Within HSE, NiAg [Pmma] (ferromagnetic) is found to have a net spin moment of 0.46 μ_B/atom. ScMn2 [Fd-3m] was studied in r²SCAN (remark: doubtful: the run may have ended in a false, metastable or unconverged electronic or spin state), where its E_f equals 0.15 eV atom⁻¹. Within OFR2, AlMnPd6 [P4/mmm] is found to have an E_f of -0.43 eV atom⁻¹. Nb5Ni [P4/mmm] was studied in PET-OMat-S (machine-learned potential), where its E_f equals -0.02 eV atom⁻¹. Li5PO [P4/mmm] was studied in MACE-MPA-0 (machine-learned potential) (remark: doubtful: the cell is unstable against strain in DFT), where its elastic stiffness c11 equals 83.54 GPa, its elastic stiffness c12 equals 40.41 GPa, its elastic stiffness c13 equals 41.81 GPa, its elastic stiffness c33 equals 104.8 GPa and its elastic stiffness c44 equals -30.40 GPa. Sc4PTe4 [I4/m] was studied in r²SCAN, where its volume per atom equals 26.7 Å^3/atom. Within r²SCAN, MgLa2CrO6 [R-3] (under biaxial strain of -0.8% in the (0001) plane) is found to have a density of states within about 0.2 eV of the Fermi energy of 0.507 states/eV per atom, a spin polarization near the Fermi level of 100 %, a highest spin magnetic moment among all atomic sites of 2.031 Bohr magnetons, an energy difference ΔE with respect to the unstrained lattice of 1.786 meV per atom and a mean biaxial stress (tension positive) of -2.845 GPa. Within r²SCAN+rVV10, Tl2MnSiTe4 [I-42m] is found to have a me* of 0.46 m_e. NaAlSiSe4 [I-4] (constrained to the NaAlSiS4 lattice) was studied in GGA-PBEsol, where its me* equals 0.36 m_e. Within r²SCAN, TaIr2 [Cmmm] (-3% [100] uniaxial strain) is found to have a volume per atom of 15.1 Å^3/atom. SrSnSe2 [P4/mmm] was studied in r²SCAN, where its Hill shear modulus equals 27.10 GPa, its Hill-averaged Young's modulus equals 68.62 GPa, its relative energy vs. the Cm polymorph equals 13.13 meV per atom, its VRH Poisson's ratio equals 0.266 and its longitudinal acoustic velocity (polycrystalline average) equals 4.049 km s⁻¹. P2-type sodium cobalt oxide was studied in GGA-PBEsol, where its incompressibility equals 152 GPa. SrZn2Sb2 [P-3m1] (+1.2% [1-100] uniaxial strain) was studied in r²SCAN, where its average Poisson strain equals -0.299 %. ZrCoNi [Cmcm] was studied in EAM (force field), where its lowest zone-centre optic mode frequency (negative when imaginary) equals 95.83 1/cm. Zr2GePTe2 [P-4m2] was studied in r²SCAN+D3(BJ), where its ρ equals 6.542 g/cm3, its mean nearest-neighbor separation equals 2.786 Å, its lattice parameter a equals 3.712 Å, its c-axis lattice parameter equals 9.972 Å and its mean P-site bond distance (CN = 8) equals 2.694 Å. VMoSiC3 [P3m1] was studied in PBEsol+SOC, where its calculated bandgap equals 0.00 eV.